Computed values

DFT-r2SCAN gives a nearest-neighbor N_O–Ti_Hf pair in zircon-type hafnium orthosilicate (defect charge of +1) (remark: such values missed their lab check) an initial-state O 1s core-level shift ΔEB with respect to the perfect crystal for the atom at 3.9 Å from the defect centre of 0.19 eV, an initial-state O 1s core-level shift ΔEB with respect to the perfect crystal for the atom at 4.1 Å from the defect centre of 0.66 eV and an initial-state O 1s core-level shift ΔEB with respect to the perfect crystal for the atom at 5.4 Å from the defect centre of 0.42 eV. LAK ΔSCF on r2SCAN geometries gives an O atom (of a hydroxyl; neighbours Ga at 2.02 Å (which has 4 O), Zn at 2.03 Å (4 O), Zn at 2.24 Å (5 O); H at 0.970 Å; 0.97 Å from the defect) at an O vacancy holding two H (charge +2; as one H on metal and a hydroxyl; the missing O was bonded to 1 Ga and 3 Zn; nearest metals Ga at 1.7 Å, Zn at 2.3 Å, Zn at 2.8 Å, Zn at 3.0 Å and Zn at 3.4 Å) in amorphous Ga-Zn oxide (Ga:Zn = 1:2) (remark: a learned potential made the glass; without the cell's charged background, about 0.2 eV higher per unit of positive charge) a ΔBE(O 1s) relative to the O mean in the defect-free film of 2.28 eV. DFT-r2SCAN predicts that an In atom (bonded to 5 O; to 6 O without the defect; 2.45 Å from the defect) at an O vacancy (charge 0; the missing O was bonded to 2 In and 2 Ga; nearest metals In at 1.9 Å, Ga at 2.1 Å, Ga at 2.2 Å, In at 2.4 Å and Zn at 2.9 Å) in a-In–Ga–Zn–O with cation ratio In:Ga:Zn = 2:1:2 (remark: not checked against measurements; a learned potential made the glass; it may ionize in a larger cell; with the core hole its sign may differ) has an initial-state chemical shift of the In 1s binding energy from its mean in the defect-free film of 0.70 eV and an initial-state In 1s core-level binding energy shift relative to the same atom in the defect-free structure of 0.28 eV. RPBE ΔSCF on r2SCAN+rVV10 geometries gives an F atom (bonded to 2 Cu of the surface; F-surface Cu 2.05 to 2.10 Å; one of 2 alike) of reacted SF6 (split into F3S (with no bond to the surface) and 3 × F (on Cu)) on bare Cu(100) (coverage 0.99 per nm²) (remark: not checked against measurements; other products may be lower) a ΔBE(F 1s) vs. F bonded to S in SF6(g) (adsorbate-free surface work function Φ added) of -6.66 eV. transition-state theory on r2SCAN+rVV10 gives the reaction Zn-O + CH3OH → Zn-OCH3 + H-O of one molecule with one Zn-O bond in a-Zn2SiO4 (single typical site, bond length 2.11 Å, first shell of target Zn: 4 O, of leaving O: 1 Si and 3 Zn, angles to the bond at O: 83°, 85°, 125°) (remark: not checked against measurements; a learned potential made the glass; other bonds change too; may be several orders of magnitude too high; the search is unsure in glasses with a metal; includes the molecule's move from another atom, where it may react more easily; a higher saddle may lie on the way; no tunnelling or back reaction) a log₁₀ k (k in s⁻¹, from the reactant complex, 25 °C) of 0.8. r2SCAN molecular dynamics gives the Si knock-on in disilicon dinitride oxide (Si2N2O) (in sinoite (c < b < a), an atom bonded to 3 N and 1 O in a 200-atom cell at 0 K, recoiling along [-1 -0.34 0.94], 36° off-bond, 0.9 Å from the N atom 3.8 Å ahead, one 32.6 eV recoil event) a potential energy relative to the perfect crystal at 37.44 fs of 22.19 eV, a potential energy relative to the perfect crystal at 56.47 fs of 23.22 eV, a potential energy relative to the perfect crystal at 81.71 fs of 24.84 eV, a potential energy relative to the perfect crystal at 124.68 fs of 23.37 eV, a potential energy relative to the perfect crystal at 185.62 fs of 22.07 eV and a potential energy relative to the perfect crystal at 276.77 fs of 20.79 eV. ωB97M-V//r2SCAN+rVV10 predicts that OH adsorbed on a diamond (111) slab with each outermost C capped by one H (coverage 1.14 per nm², reacted: OH2 (with H from the surface, unbound)) (remark: not checked against measurements) has a reactive adsorption energy relative to the gas-phase molecule (negative = exothermic) of -1.01 eV. ωB97X-D3(BJ) predicts that the gas-phase abstraction Rh(Me-amd)(CO)2 + O → Rh(CH3NC(CH2)NCH3)(CO)2 + OH (Me-amd: N,N'-dimethylacetamidinate) has a ΔS_rxn at 298 K and 1 bar of 20.6 J/(mol K) and a zero-point energy correction to the reaction enthalpy of -13.6 kJ/mol. HISS gives a nearest-neighbor B_Si–Cu_i pair in α-quartz silicon dioxide in P3221, #154 (M_tot = 1 μ_B at q = +1, M_tot = 0 μ_B at q = 0) (remark: from an extrapolated curve; such barriers missed their lab check, and real ones can be far lower) a classical thermal barrier for hole capture from the 1D configuration-coordinate model, starting charge state 0 of 1.07 eV. r2SCAN molecular dynamics predicts that the recoil ejection of GeCl3 from the surface of initially bare Ge(100), with buckled dimers (p(2×2)), then modified (added Cl: 9.4 per nm²) (kick along the outward normal to the group GeCl3 as a whole, which has 1 Ge-Ge bond to the surface and whose Ge lies 1.39 Å below the highest atom, 1.28 nm² cell at 0 K, one trajectory after a recoil of 2.729 eV) (remark: may be off, as the trajectory didn't conserve energy well) has a restoring force on the GeCl3 group at t = 34.08 fs of 1.49 eV/Å, a restoring force on the GeCl3 group at t = 69.81 fs of 1.51 eV/Å, a restoring force on the GeCl3 group at t = 114.46 fs of 1.34 eV/Å, a restoring force on the GeCl3 group at t = 185.91 fs of 0.62 eV/Å and a restoring force on the GeCl3 group at t = 315.41 fs of 0.24 eV/Å. DFT-r2SCAN predicts that the recoil ejection of ZnCl from the surface of chlorine-modified wurtzite ZnO(10-10) (formerly bare, O substituted by 2 Cl, 0.7 per nm²) (outward-normal kick to the whole ZnCl group incl. shared ligands, 2 Zn-O, 1 Zn-Cl and 1 Cl-Zn bonds to the surface, Zn 1.71 Å below the highest atom, 1.34 nm² cell, 0 K) (remark: not checked against measurements) has an unrelaxed removal energy of neutral ZnCl (all atoms fixed) of 5.95 eV. G0W0@ωB97X-D3(BJ)//ωB97X-D3(BJ) predicts that gaseous GaH2(OEt) (name: ethoxodihydridogallium) (remark: not checked against measurements) has a BE of occupied level 2 (levels counted from the highest, degeneracies grouped) of 10.6 eV, a BE of occupied level 3 (levels counted from the highest, degeneracies grouped) of 11.6 eV, a BE of occupied level 4 (levels counted from the highest, degeneracies grouped) of 13.2 eV, a BE of occupied level 5 (levels counted from the highest, degeneracies grouped) of 13.4 eV, a BE of occupied level 6 (levels counted from the highest, degeneracies grouped) of 14.0 eV and a BE of occupied level 7 (levels counted from the highest, degeneracies grouped) of 14.7 eV. DFT-r2SCAN gives an O atom (bonded to 1 In and 2 Ga; 2.38 Å from the defect) at an O vacancy (charge 0; the missing O was bonded to 2 In, 1 Ga and 1 Zn; nearest metals Zn at 1.4 Å, In at 1.8 Å, In at 2.3 Å, Ga at 2.7 Å and Ga at 3.8 Å) in a-In–Ga–Zn–O with cation ratio In:Ga:Zn = 2:3:1 (remark: not checked against measurements; a learned potential made the glass; with the core hole its sign may differ) an initial-state chemical shift of the O 1s binding energy from its mean in the defect-free film of 0.14 eV and an initial-state O 1s core-level binding energy shift relative to the same atom in the defect-free structure of 0.36 eV. ωB97M-V/SMD//B3LYP-D4 with 12 explicit outer waters predicts that [Ce(C6H15NO3)(H2O)5]³⁺ dissolved in water (capped square antiprismatic, doublet, ligand bound by 3 alcohol OH and 1 amine N, protonated at coordinated alcohol O ×3; ligand, in any protonation state: triethanolamine) has a sum of IAO charges on the outer-shell water molecules of 0.61 e. harmonic transition-state theory on rev-vdW-DF2 predicts that the reaction TiCpCl3* → Ti(cyclo[CCHCHCHCH])Cl3* + H* on Si/Ti-terminated C54-TiSi2(131) (axes a < b < c) (remark: this method missed its lab check on barriers; the barrier may be too low, as DFT didn't follow the whole path; a much lower path may exist; it probably has a faster way to split) has a log10 of the forward rate constant in s⁻¹ at 200 °C of -4.8, a log10 of the forward rate constant in s⁻¹ at 300 °C of -1.8, a log10 of the forward rate constant in s⁻¹ at 400 °C of 0.3 and a log10 of the reactive sticking probability at 300 °C of 0.0. r2SCAN+rVV10 predicts that the band of the antisymmetric Hf-O stretch of O bonded to three Hf and Mo (mixed with the Mo-O stretch of OH bonded to Hf and Mo; the 3rd highest in wavenumber of 3 such; one mode per cell) at the reacting site after the step O-MoF5* + H2O → O-MoF4(OH)* + HF (earlier: MoF6 binds at O-H and loses F as HF) on OH-covered monoclinic HfO2(-111) (2.3 terminal OH nm⁻², 2.3 bridging OH nm⁻²) (cell covering 1.3 square nanometres) (remark: other bonds also changed, which the equation doesn't show; the product may have lower forms; less sure, as it couples to atoms that were held) has a relative contribution of the named vibration to the band of 27 %. r2SCAN+rVV10 gives a surface Ru atom (bonded to H and 9 Ru; level with the adsorbate-free surface's top heavy atom) beside intact adsorbed Zr(NEtMe)4 on bare Ru(0001) (coverage 0.63 per nm²) a Ru–H bond length of 2.07 angstrom, a shortest Ru–Ru bond of 2.55 angstrom and a d_max(Ru–Ru) of 2.75 angstrom. LAK on r2SCAN+rVV10 geometries gives 2H-MoS2 (P63/mmc) with Re on 4.17% of the Mo sites (7.7×10²⁰ cm⁻³) (bulk layered crystal, periodic array of neutral dopants, at the undoped r2SCAN+rVV10 lattice, no spin-orbit coupling) (remark: not checked against measurements) an energy of the K conduction valley above the CBM, undoped host of 0.039 eV and a change on doping of the K conduction-band valley energy relative to EC of -0.014 eV. r2SCAN with a full core hole predicts that an O atom (neighbours Zn at 1.90 Å (which has 4 O), In at 2.07 Å (5 O), In at 2.11 Å (5 O); 2.89 Å from the defect) at an O vacancy (charge +2; the missing O was bonded to 3 In and 1 Zn; nearest metals Zn at 2.1 Å, In at 2.5 Å, In at 2.6 Å, In at 2.8 Å and Zn at 3.1 Å) in amorphous In-Ga-Zn oxide (In:Ga:Zn = 5:1:3) (1 eV broadening, energy scale calibrated to ZnO's measured peak) (remark: not checked against measurements; a learned potential made the glass; includes a lasting rearrangement of the glass) has an O K-edge XANES peak height (absolute cross section, peak 1 of 6) of 0.62 Mb, an O K-edge absorption cross section at the 2nd of 6 peaks of 0.85 Mb, an O K-edge NEXAFS cross section at the 3rd of 6 maxima of 0.61 Mb, an O K-edge NEXAFS peak height (absolute cross section, 4th of 6 peaks) of 0.61 Mb, an O K-edge NEXAFS peak height (absolute cross section, 5th of 6 peaks) of 0.60 Mb and an O K-edge NEXAFS peak height (absolute cross section, 6th of 6 peaks) of 0.48 Mb. optB86b-vdW predicts that a 180°-twisted (antiparallel) PtS2 bilayer whose stacking slides from AbC AcB to AbC BaC (at 8 GPa vertical pressure, sites listed from the bottom up, capitals for anions) (remark: not checked against measurements) has a theoretical shear strength for interlayer slip of 1822 MPa. optB86b-vdW on r2SCAN geometries predicts that a Sn_i center in niobium diboride (NbB2) in P6/mmm, #191 (remark: not checked against measurements; it pushes an atom of B off its site) has a dissolution energy of Sn, referenced to bulk Sn of 12.61 eV. DFT-r2SCAN gives interstitial H near the interfaces of Hf0.5Zr0.5O2 on an interfacial SiO2 layer on Si(001) (0.7 Å into the amorphous SiO2 from interface 1, the upper (001) face of Si against SiO2, bonded to 2 Si at charge +1, bonded to 1 Si at charge -1, Fermi level at the VBM of Si, against H2 molecules) (remark: one site in one model; not converged with the cell's size; its depth differs with its charge; not checked against measurements) a formation energy of the defect with charge q = -1 of 1.62 eV. ωB97M-V/SMD//B3LYP-D4 gives H2O2-mediated Ge–O bond scission in the SiGe model cluster Ge(SiH3)3-OH in water without cleavage of the etchant's O–O bond (microsolvated by 3 additional H2O, c(etchant) = 1 mol/L, direct path without an adduct) (remark: this method missed its lab check) a ΔEel(separated reactants → reactant complex) of -34.0 kJ/mol, an electronic energy of the transition state relative to the separated reactants (Ge-O forms, Ge-O breaks and 4 H transfers) of 44.6 kJ/mol and an Eel(product complex) − Eel(separated reactants) of -36.1 kJ/mol. DFT-r2SCAN gives an O atom (bonded to 1 In and 2 Ga; 2.74 Å from the defect) at interstitial H (charge -1; as H on metal; nearest metals Ga at 1.7 Å, In at 1.9 Å, In at 2.4 Å, Ga at 2.9 Å and Ga at 3.4 Å) in amorphous In-Ga oxide (In:Ga = 1:2) (remark: not checked against measurements; a learned potential made the glass; usually not the lowest form at this charge; without the cell's charged background, about 0.2 eV higher per unit of positive charge; with the core hole its sign may differ) an initial-state chemical shift of the O 1s binding energy from its mean in the defect-free film of 0.48 eV and an initial-state O 1s core-level binding energy shift relative to the same atom in the defect-free structure of -0.05 eV. DFT-r2SCAN gives an O atom (bonded to 2 Ga and 1 Zn; 3.78 Å from the defect) at an O vacancy (charge +2; the missing O was bonded to 3 Ga; nearest metals Ga at 2.0 Å, Ga at 2.1 Å, Ga at 2.7 Å, Ga at 2.9 Å and Ga at 3.3 Å) in amorphous Ga-Zn-O with Ga:Zn = 5:1 (remark: not checked against measurements; a learned potential made the glass; includes a lasting rearrangement of the glass; without the cell's charged background, about 0.2 eV higher per unit of positive charge; with the core hole its sign may differ) an initial-state chemical shift of the O 1s binding energy from its mean in the defect-free film of 0.28 eV and an initial-state O 1s core-level binding energy shift relative to the same atom in the defect-free structure of 0.59 eV. DFT-HSE06 gives a defect pair of an As substitutional on Si and a vanadium substitutional on Si in 4H-silicon carbide in P63mc, #186 (4H polytype, charge +1, spin 1/2, on the hexagonal site of Si and the quasi-cubic site of Si, about Cs symmetry, nucleus: Si with 4 C at 1.87 to 1.90 Å, 3.04 Å from the atom with the most spin) a net unpaired spin inside the atomic Voronoi polyhedron of 0.011 electrons, a s-orbital spin population in the atom's PAW sphere of 0.004 electrons and a Np↑ − Np↓ in the atom's PAW sphere of 0.007 electrons. RPBE on rescaled r2SCAN geometries predicts that the substitutional Cu-S pair (both on Mo sites) in molybdenum (Mo) in Im-3m, #229 (108-atom host supercell) (remark: not checked against measurements; only an order of magnitude, with no vibrational entropy) has a base-10 logarithm of the mass-action constant for pair formation at 100 °C (dilute solution, concentrations per host atom) of 3.2 and a base-10 logarithm of the mass-action constant for pair formation at 400 °C (dilute solution, concentrations per host atom) of 1.8. transition-state theory with Eckart tunneling on PBE0-D3(BJ)//ωB97X-D3(BJ) gives the gas-phase abstraction SiH2I2 + CF3 → SiHI2 + CHF3 a log10 k_HPL at 100 °C (k in cm³/molecule/s) of -13.6, a log10 k_HPL at 200 °C (k in cm³/molecule/s) of -13.6, a log10 k_HPL at 300 °C (k in cm³/molecule/s) of -13.5 and a log10 k_HPL at 400 °C (k in cm³/molecule/s) of -13.5. DFT-HSE06 gives a •As≡Ga2Al dangling bond with an added F, near the Al2O3/GaAs(001) interface with As termination (interface 2: GaAs(001)/Al2O3, lower GaAs face, As termination, 1.0 Å into GaAs) (remark: one site in one model; the site was built around H, so may be tight; a lower structure may be missing; the passivant doesn't stay bonded at the defect; the defect moves or rebonds away from this site; not checked against measurements) an energy cost of removing the bound F as a free atom with EF at the conduction band edge of GaAs of 5.42 eV. binary-encounter-Bethe (BEB) theory on G0W0 levels//ωB97X-D3(BJ) predicts that gaseous Nb(SiMe3)Cl4 (name: tetrachloro(trimethylsilyl)niobium) (remark: not checked against measurements) has a total electron-impact ionization cross section at 70 eV of 31.9 Å², a total electron-impact ionization cross section at 100 eV of 30.4 Å², a total electron-impact ionization cross section at 200 eV of 23.4 Å², a total electron-impact ionization cross section at 500 eV of 13.4 Å² and a total electron-impact ionization cross section at 1000 eV of 8.02 Å². ωB97X-D3(BJ) gives gaseous MoH(EtCp)2I a permanent electric dipole moment (μ) of 5.47 D. r2SCAN molecular dynamics predicts that one impact of a neutral 15 eV Ar atom on unpassivated a-InGaZnO4 (impinging along the normal, 0.1 Å off the middle of the widest gap between top atoms, lateral distances 1.13 Å to O sitting 1.8 Å below the top and 1.83 Å to Zn sitting 2.4 Å below the top, 0 K slab) (remark: not checked against measurements; the total energy wasn't well conserved; one trajectory, not a mean; a learned potential made the glass) has an exit energy of the reflected Ar of 1.72 eV and an E_out/Ein for reflected Ar of 11.4 %.